Simulation summary

Ga3B2N5 [I-4m2] was studied in PBEsol (remark: doubtful), where its electron band mass equals 0.37 m_0.
Na2HCl [R-3m] was studied in r²SCAN, where its harmonic mean of the directional hole effective masses equals 2.180 m_0.
A two-dimensional structure of Cd₂SSe was studied in PBE0@PBE (remark: doubtful), where its CBM depth below vacuum equals 4.16 eV.
Within r2SCAN+D4, orthorhombic cadmium antimonide [No. 61] is found to have a theoretical lowest direct band-gap energy E_dir of 0.580 eV.
tetragonal magnesium hafnate [No. 99] (lattice fixed to that of MgTiO₃) was studied in r²SCAN, where its average nearest-neighbor distance equals 1.967 angstrom and its mean distance d_avg of the 5 nearest atoms from the Hf site equals 1.965 angstrom.
rhombohedral scandium aluminate [No. 161] was studied in revPBE, where its theoretical Eg equals 4.72 eV.
CuInW2O8 [C2/c] (-2.4% biaxial strain in the (100) plane) was studied in PET-OMAD-S (machine-learned potential), where its total energy per atom referenced to zero strain equals 8.271 meV/atom and its half-trace of the in-plane stress tensor (compression negative) equals -4.931 GPa.
monoclinic GeSSe [No. 12] was studied in r2SCAN+rVV10 (remark: doubtful: it includes the strain energy of another functional's geometry), where its heat of formation equals -0.25 eV/atom.
As measured, Pt3Mn (Cu3Au type, Pm-3m) at ambient pressure has a saturation moment per atom of 1.01 μB (0 K, ordered state). L12 Pt₃Mn (P = 6 GPa) was studied in LDA, where its magnetization M equals 1.03 μ_B/atom.
trigonal Sc₃Ga₅BAl₃N₁₂ [No. 157] ((10-10) biaxial strain, ε∥ = -3%, ε⊥ = 0) was studied in PBEsol, where its total energy per atom referenced to zero strain equals 28.69 meV/atom and its half-trace of the in-plane stress tensor (compression negative) equals -14.31 GPa.
Within PBE, SrMg2Al2 [Cm] is found to have a V/N of 26.0 Å^3/atom.
Experiment gives Zr3N4 (cubic (c-Zr3N4), I-43d) a band gap of 1.6 eV. Within LDA, spinel zirconium(IV) nitride is found to have a theoretical Eg of 0.45 eV.